Relaxed structures from a DFT study of W on Si's site at the Lomer edge dislocation in Si (Fd-3m)

They can include metastable forms and reference structures, such as a clean host or a free molecule. Learned potentials proposed many of the starting structures, and made any amorphous part.

The defect in the dipole's cell (Si559W, charge +1, net moment 1 μB), relaxed in r2SCAN:
560
Lattice="19.118 -19.3038 -1.9265 19.1181 19.3038 1.9234 0 0 15.3992" pbc="T T T"
Si 19.188 -17.244 -0.002
Si 21.208 -15.861 -0.002
Si 17.376 -15.837 -0.002
Si 15.894 -11.671 -0.002
Si 19.626 -11.732 -0.002
Si 23.466 -11.727 -0.003
Si 12.118 -11.558 -0.003
Si 25.447 -10.364 -0.003
Si 14.044 -10.292 -0.002
Si 17.786 -10.306 -0.002
Si 21.551 -10.337 -0.003
Si 8.276 -6.467 -0.001
Si 12.116 -6.47 -0.002
Si 15.834 -6.3 -0.001
Si 19.553 -6.16 -0.002
Si 23.409 -6.149 -0.002
Si 27.36 -6.035 -0.002
Si 31.286 -6.042 -0.002
Si 10.198 -5.234 -0.001
Si 6.494 -5.017 -0.001
Si 13.902 -5.02 -0.001
Si 17.589 -4.803 -0.002
Si 21.423 -4.765 -0.002
Si 25.306 -4.729 -0.002
Si 33.342 -4.739 -0.002
Si 29.329 -4.583 -0.002
Si 9.013 -1.235 -0.001
Si 11.399 -1.239 0
Si 5.412 -0.76 0
Si 15.012 -0.755 -0.001
Si 1.54 -0.704 0
Si 18.948 -0.659 -0.001
Si 26.705 -0.694 0
Si 35.905 -0.665 -0.003
Si 31.97 -0.564 -0.003
Si 23.166 -0.282 -0.002
Si 25.644 3.622 1.841
Si 18.847 -18.588 1.924
Si 17.573 -14.481 1.922
Si 21.39 -14.49 1.922
Si 19.526 -13.1 1.922
Si 23.392 -13.13 1.922
Si 15.821 -12.985 1.922
Si 10.19 -9.013 1.923
Si 14.049 -9.006 1.922
Si 17.791 -8.965 1.922
Si 21.555 -8.943 1.921
Si 25.45 -8.928 1.922
Si 29.315 -8.927 1.923
Si 8.262 -7.743 1.923
Si 12.124 -7.747 1.924
Si 15.895 -7.616 1.922
Si 23.474 -7.557 1.92
Si 19.639 -7.538 1.918
Si 27.38 -7.483 1.922
Si 10.202 -3.988 1.924
Si 6.59 -3.716 1.924
Si 13.816 -3.718 1.924
Si 17.417 -3.438 1.916
Si 21.295 -3.332 1.879
Si 25.192 -3.338 1.932
Si 33.473 -3.344 1.924
Si 29.35 -3.141 1.938
Si 8.514 -2.472 1.922
Si 11.892 -2.474 1.925
Si 4.99 -2.094 1.925
Si 15.417 -2.094 1.923
Si 19.232 -2.025 1.911
Si 27.121 -1.954 1.948
Si 35.574 -2.019 1.923
Si 23.169 -1.894 1.855
Si 31.578 -1.904 1.929
Si 7.936 1.9 1.924
Si 12.448 1.897 1.923
Si 3.932 2.027 1.924
Si 16.445 2.027 1.921
Si 20.282 2.069 1.914
Si 34.503 2.102 1.921
Si 27.588 2.389 1.897
Si 30.975 2.477 1.927
Si 10.19 3.113 1.923
Si 6.039 3.348 1.924
Si 14.338 3.347 1.923
Si 18.272 3.454 1.924
Si 32.903 3.727 1.921
Si 29.256 3.963 1.9
Si 8.255 7.487 1.924
Si 12.128 7.485 1.924
Si 16.032 7.576 1.925
Si 19.867 7.58 1.926
Si 23.608 7.629 1.924
Si 27.368 7.744 1.925
Si 10.193 8.928 1.924
Si 14.053 8.938 1.925
Si 17.945 8.969 1.924
Si 21.718 8.992 1.924
Si 25.451 9.016 1.922
Si 29.304 9.008 1.924
Si 23.684 13 1.923
Si 16.115 13.14 1.924
Si 19.979 13.114 1.924
Si 18.115 14.502 1.924
Si 21.93 14.493 1.923
Si 23.901 2.053 1.968
Si 22.037 3.535 1.962
Si 19.197 -17.244 3.848
Si 21.213 -15.861 3.848
Si 17.388 -15.836 3.848
Si 15.893 -11.671 3.847
Si 19.626 -11.731 3.847
Si 23.466 -11.726 3.847
Si 12.114 -11.568 3.841
Si 25.447 -10.364 3.847
Si 14.04 -10.298 3.843
Si 17.785 -10.305 3.846
Si 21.55 -10.335 3.845
Si 8.277 -6.47 3.849
Si 15.835 -6.3 3.845
Si 23.402 -6.153 3.845
Si 19.561 -6.148 3.828
Si 27.36 -6.039 3.85
Si 10.197 -5.235 3.848
Si 6.495 -5.019 3.849
Si 13.9 -5.024 3.849
Si 17.589 -4.799 3.84
Si 21.433 -4.742 3.813
Si 25.3 -4.743 3.849
Si 33.341 -4.739 3.849
Si 9.006 -1.239 3.848
Si 11.388 -1.241 3.849
Si 5.411 -0.76 3.85
Si 14.98 -0.761 3.847
Si 1.54 -0.704 3.849
Si 18.854 -0.699 3.844
Si 22.726 -0.651 3.834
Si 35.903 -0.664 3.847
Si 26.675 -0.573 3.843
Si 31.964 -0.547 3.848
Si 7.546 0.549 3.849
Si 12.844 0.549 3.848
Si 3.603 0.673 3.849
Si 16.786 0.675 3.846
Si 20.657 0.729 3.841
Si 34.094 0.768 3.848
Si 10.19 4.574 3.849
Si 6.165 4.746 3.849
Si 14.212 4.744 3.849
Si 25.565 4.951 3.814
Si 33.009 5.027 3.846
Si 29.288 5.21 3.832
Si 8.228 6.039 3.849
Si 12.151 6.038 3.849
Si 23.675 6.303 3.839
Si 27.354 6.421 3.817
Si 31.212 6.457 3.836
Si 21.724 10.327 3.849
Si 25.456 10.299 3.847
Si 14.059 10.371 3.85
Si 16.036 11.74 3.85
Si 19.879 11.747 3.849
Si 23.614 11.687 3.848
Si 22.122 15.848 3.849
Si 18.297 15.871 3.849
Si 20.312 17.255 3.848
Si 12.114 -6.476 3.852
Si 31.287 -6.046 3.854
Si 29.33 -4.592 3.858
Si 24.548 0.77 3.882
Si 28.114 1.222 3.858
Si 30.497 1.237 3.851
Si 18.098 4.817 3.852
Si 21.886 4.863 3.885
Si 16.099 6.175 3.85
Si 19.942 6.228 3.86
Si 17.953 10.357 3.85
Si 12.135 11.818 3.85
Si 18.849 -18.588 5.773
Si 17.578 -14.479 5.773
Si 21.392 -14.489 5.773
Si 19.529 -13.098 5.773
Si 23.393 -13.128 5.772
Si 15.827 -12.982 5.775
Si 10.175 -9.043 5.772
Si 14.044 -9.013 5.771
Si 17.794 -8.959 5.766
Si 21.55 -8.943 5.77
Si 25.447 -8.928 5.772
Si 29.313 -8.928 5.774
Si 12.111 -7.766 5.772
Si 8.264 -7.748 5.773
Si 15.891 -7.618 5.77
Si 23.468 -7.559 5.77
Si 19.642 -7.527 5.76
Si 27.378 -7.484 5.774
Si 10.195 -3.989 5.773
Si 6.585 -3.717 5.774
Si 13.806 -3.72 5.773
Si 17.392 -3.45 5.77
Si 21.222 -3.415 5.764
Si 25.167 -3.343 5.771
Si 33.467 -3.34 5.772
Si 29.323 -3.118 5.773
Si 8.508 -2.473 5.773
Si 11.885 -2.475 5.774
Si 4.988 -2.094 5.774
Si 15.402 -2.094 5.772
Si 19.201 -2.04 5.77
Si 23.069 -2.006 5.769
Si 35.57 -2.017 5.772
Si 27.065 -1.907 5.777
Si 31.57 -1.895 5.774
Si 7.937 1.899 5.774
Si 12.447 1.897 5.773
Si 3.936 2.027 5.774
Si 16.446 2.025 5.773
Si 20.301 2.061 5.772
Si 24.094 2.107 5.792
Si 34.52 2.103 5.772
Si 27.618 2.471 5.775
Si 30.999 2.478 5.772
Si 10.191 3.114 5.774
Si 6.041 3.348 5.774
Si 14.34 3.346 5.774
Si 18.284 3.444 5.774
Si 22.105 3.471 5.779
Si 25.698 3.715 5.779
Si 32.922 3.725 5.772
Si 29.305 3.986 5.771
Si 8.255 7.487 5.774
Si 12.128 7.485 5.774
Si 16.033 7.576 5.775
Si 19.865 7.585 5.783
Si 23.618 7.621 5.768
Si 27.356 7.714 5.75
Si 10.192 8.928 5.774
Si 14.054 8.937 5.775
Si 17.943 8.972 5.778
Si 21.725 8.984 5.769
Si 25.456 9.01 5.769
Si 29.293 8.988 5.757
Si 23.685 12.998 5.773
Si 16.114 13.142 5.774
Si 19.981 13.112 5.775
Si 18.116 14.501 5.774
Si 21.931 14.492 5.774
Si 19.197 -17.244 7.698
Si 21.213 -15.861 7.697
Si 17.388 -15.836 7.697
Si 15.899 -11.664 7.699
Si 19.625 -11.729 7.698
Si 23.465 -11.725 7.697
Si 12.117 -11.566 7.706
Si 25.445 -10.363 7.697
Si 14.042 -10.294 7.702
Si 17.792 -10.293 7.699
Si 21.548 -10.334 7.697
Si 8.275 -6.471 7.698
Si 12.11 -6.479 7.693
Si 15.827 -6.305 7.697
Si 19.538 -6.174 7.697
Si 23.396 -6.16 7.697
Si 27.353 -6.035 7.697
Si 31.279 -6.037 7.697
Si 10.195 -5.236 7.698
Si 6.493 -5.019 7.698
Si 13.895 -5.026 7.695
Si 17.579 -4.806 7.697
Si 21.406 -4.785 7.697
Si 25.289 -4.738 7.697
Si 33.337 -4.737 7.698
Si 29.317 -4.577 7.697
Si 9.004 -1.24 7.698
Si 11.386 -1.242 7.699
Si 5.411 -0.761 7.699
Si 14.975 -0.762 7.698
Si 1.54 -0.704 7.699
Si 18.847 -0.702 7.698
Si 22.72 -0.66 7.698
Si 35.905 -0.663 7.696
Si 26.669 -0.552 7.698
Si 31.965 -0.544 7.697
Si 7.545 0.549 7.699
Si 12.841 0.548 7.698
Si 3.603 0.673 7.699
Si 16.782 0.673 7.698
Si 20.655 0.718 7.698
Si 24.533 0.758 7.698
Si 34.097 0.77 7.697
Si 28.124 1.237 7.697
Si 30.505 1.243 7.697
Si 10.191 4.575 7.699
Si 6.166 4.746 7.699
Si 14.215 4.743 7.699
Si 18.105 4.814 7.698
Si 21.919 4.828 7.698
Si 25.603 5.034 7.698
Si 33.017 5.028 7.698
Si 29.308 5.235 7.698
Si 8.228 6.039 7.699
Si 12.153 6.037 7.699
Si 16.105 6.172 7.698
Si 19.965 6.207 7.698
Si 23.676 6.315 7.698
Si 27.39 6.471 7.697
Si 31.229 6.47 7.697
Si 21.731 10.318 7.697
Si 25.46 10.292 7.697
Si 14.06 10.369 7.701
Si 17.95 10.363 7.699
Si 16.033 11.744 7.699
Si 19.884 11.742 7.698
Si 23.617 11.682 7.697
Si 12.135 11.815 7.703
Si 22.119 15.849 7.698
Si 18.294 15.873 7.698
Si 20.309 17.256 7.698
Si 18.847 -18.589 9.622
Si 17.573 -14.479 9.623
Si 21.389 -14.489 9.622
Si 19.526 -13.098 9.623
Si 23.391 -13.129 9.622
Si 15.823 -12.982 9.623
Si 10.191 -9.012 9.624
Si 14.051 -9.004 9.625
Si 17.797 -8.957 9.63
Si 21.552 -8.943 9.624
Si 25.448 -8.928 9.623
Si 29.314 -8.928 9.62
Si 8.263 -7.743 9.624
Si 12.125 -7.746 9.624
Si 15.897 -7.613 9.626
Si 23.469 -7.558 9.625
Si 19.645 -7.526 9.636
Si 27.378 -7.484 9.621
Si 10.196 -3.99 9.623
Si 6.585 -3.717 9.623
Si 13.805 -3.723 9.621
Si 17.392 -3.451 9.624
Si 21.222 -3.415 9.631
Si 25.167 -3.343 9.623
Si 33.466 -3.34 9.622
Si 29.323 -3.118 9.622
Si 8.508 -2.474 9.623
Si 11.885 -2.475 9.623
Si 4.988 -2.094 9.624
Si 15.401 -2.096 9.622
Si 19.2 -2.041 9.625
Si 23.068 -2.006 9.626
Si 35.57 -2.017 9.621
Si 27.066 -1.907 9.618
Si 31.57 -1.895 9.621
Si 7.937 1.899 9.623
Si 12.447 1.897 9.624
Si 3.936 2.027 9.624
Si 16.446 2.025 9.623
Si 20.3 2.061 9.623
Si 24.095 2.107 9.605
Si 34.52 2.103 9.621
Si 27.617 2.471 9.62
Si 30.999 2.478 9.623
Si 10.191 3.113 9.624
Si 6.041 3.348 9.623
Si 14.34 3.346 9.624
Si 18.284 3.444 9.623
Si 22.104 3.47 9.618
Si 25.697 3.716 9.616
Si 32.921 3.725 9.623
Si 29.304 3.986 9.623
Si 8.254 7.487 9.624
Si 12.128 7.484 9.623
Si 16.034 7.574 9.622
Si 19.865 7.585 9.613
Si 23.618 7.621 9.627
Si 27.358 7.716 9.643
Si 10.192 8.926 9.623
Si 14.055 8.934 9.623
Si 17.944 8.972 9.619
Si 21.725 8.984 9.627
Si 25.457 9.011 9.625
Si 29.295 8.99 9.635
Si 23.683 12.998 9.621
Si 16.111 13.143 9.624
Si 19.979 13.113 9.622
Si 18.114 14.501 9.622
Si 21.93 14.492 9.622
Si 19.188 -17.244 11.547
Si 21.208 -15.861 11.547
Si 17.376 -15.837 11.547
Si 15.895 -11.669 11.548
Si 19.626 -11.731 11.548
Si 23.466 -11.726 11.547
Si 12.118 -11.558 11.549
Si 25.447 -10.364 11.548
Si 14.045 -10.292 11.549
Si 17.786 -10.304 11.55
Si 21.55 -10.335 11.549
Si 8.276 -6.467 11.549
Si 12.117 -6.47 11.549
Si 27.36 -6.039 11.545
Si 31.287 -6.046 11.541
Si 10.198 -5.233 11.549
Si 6.494 -5.016 11.549
Si 25.301 -4.743 11.545
Si 33.342 -4.74 11.544
Si 29.33 -4.591 11.537
Si 9.006 -1.239 11.548
Si 11.388 -1.242 11.549
Si 5.411 -0.761 11.549
Si 14.979 -0.762 11.548
Si 1.54 -0.705 11.549
Si 35.903 -0.664 11.546
Si 31.963 -0.547 11.546
Si 7.546 0.549 11.548
Si 12.844 0.548 11.549
Si 3.603 0.673 11.549
Si 16.785 0.674 11.549
Si 24.549 0.768 11.514
Si 34.094 0.768 11.544
Si 28.114 1.223 11.536
Si 30.496 1.236 11.543
Si 10.19 4.574 11.549
Si 6.165 4.746 11.548
Si 14.212 4.743 11.548
Si 18.097 4.817 11.545
Si 21.886 4.863 11.511
Si 33.011 5.029 11.546
Si 8.227 6.039 11.549
Si 12.151 6.037 11.549
Si 16.099 6.174 11.547
Si 19.942 6.228 11.536
Si 21.725 10.327 11.547
Si 25.456 10.299 11.547
Si 14.06 10.369 11.546
Si 17.953 10.357 11.546
Si 16.036 11.74 11.547
Si 19.879 11.747 11.547
Si 23.614 11.688 11.547
Si 12.135 11.816 11.545
Si 22.119 15.848 11.547
Si 18.294 15.872 11.548
Si 20.31 17.255 11.547
Si 15.837 -6.297 11.552
Si 23.402 -6.153 11.55
Si 19.562 -6.147 11.568
Si 13.903 -5.019 11.55
Si 17.591 -4.797 11.555
Si 21.434 -4.742 11.583
Si 18.853 -0.699 11.552
Si 22.726 -0.65 11.562
Si 26.675 -0.573 11.552
Si 20.656 0.729 11.554
Si 25.566 4.954 11.579
Si 29.288 5.211 11.562
Si 23.675 6.304 11.556
Si 27.355 6.423 11.575
Si 31.212 6.458 11.557
Si 27.12 -1.952 13.449
Si 23.901 2.057 13.428
Si 22.035 3.534 13.433
Si 18.847 -18.589 13.473
Si 17.572 -14.481 13.472
Si 21.389 -14.491 13.472
Si 19.526 -13.101 13.472
Si 23.391 -13.13 13.472
Si 15.822 -12.985 13.472
Si 10.188 -9.015 13.473
Si 14.049 -9.005 13.473
Si 17.792 -8.965 13.474
Si 21.555 -8.942 13.474
Si 25.45 -8.928 13.472
Si 29.314 -8.927 13.472
Si 8.262 -7.742 13.474
Si 12.122 -7.748 13.473
Si 15.895 -7.615 13.474
Si 23.474 -7.557 13.474
Si 19.639 -7.537 13.477
Si 27.38 -7.483 13.472
Si 10.202 -3.987 13.474
Si 6.59 -3.715 13.475
Si 13.818 -3.715 13.475
Si 17.417 -3.437 13.48
Si 21.295 -3.332 13.517
Si 25.192 -3.338 13.463
Si 33.474 -3.345 13.47
Si 29.35 -3.14 13.458
Si 8.513 -2.471 13.475
Si 11.893 -2.473 13.474
Si 4.99 -2.094 13.474
Si 15.419 -2.091 13.474
Si 19.232 -2.025 13.485
Si 35.573 -2.018 13.471
Si 23.169 -1.894 13.54
Si 31.578 -1.905 13.465
Si 7.935 1.899 13.473
Si 12.447 1.896 13.475
Si 3.932 2.027 13.474
Si 16.443 2.025 13.475
Si 20.28 2.068 13.482
Si 34.503 2.102 13.471
Si 27.587 2.39 13.497
Si 30.975 2.478 13.467
Si 10.19 3.113 13.474
Si 6.039 3.348 13.473
Si 14.338 3.346 13.474
Si 18.27 3.453 13.473
Si 32.904 3.728 13.471
Si 29.255 3.963 13.494
Si 8.254 7.487 13.473
Si 12.128 7.485 13.473
Si 16.031 7.576 13.472
Si 19.867 7.581 13.47
Si 23.608 7.63 13.471
Si 27.368 7.744 13.469
Si 10.192 8.928 13.473
Si 14.053 8.938 13.472
Si 17.945 8.97 13.473
Si 21.718 8.992 13.471
Si 25.452 9.016 13.473
Si 29.304 9.008 13.47
Si 23.684 13.001 13.472
Si 16.115 13.14 13.472
Si 19.979 13.114 13.473
Si 18.115 14.502 13.473
Si 21.93 14.493 13.473
Si 25.642 3.624 13.55
Si 7.547 0.548 15.399
Si 12.86 0.549 15.398
Si 3.603 0.673 15.399
Si 16.828 0.682 15.398
Si 20.794 0.759 15.397
Si 34.093 0.766 15.396
Si 28.138 1.107 15.397
Si 30.542 1.243 15.396
W 25.135 1.366 15.398
Si 10.189 4.575 15.398
Si 6.165 4.745 15.398
Si 14.212 4.745 15.398
Si 18.096 4.82 15.398
Si 21.899 4.841 15.397
Si 25.589 5.034 15.396
Si 33.009 5.028 15.396
Si 29.294 5.234 15.397
Si 8.227 6.039 15.398
Si 12.15 6.038 15.398
Si 16.098 6.178 15.398
Si 19.952 6.219 15.397
Si 23.66 6.32 15.397
Si 27.381 6.478 15.397
Si 31.221 6.468 15.396
Si 21.724 10.327 15.397
Si 25.455 10.301 15.397
Si 14.059 10.37 15.398
Si 17.952 10.357 15.398
Si 16.035 11.741 15.398
Si 19.878 11.747 15.398
Si 23.613 11.688 15.397
Si 12.135 11.818 15.397
Si 22.121 15.849 15.398
Si 18.297 15.872 15.398
Si 20.311 17.256 15.397
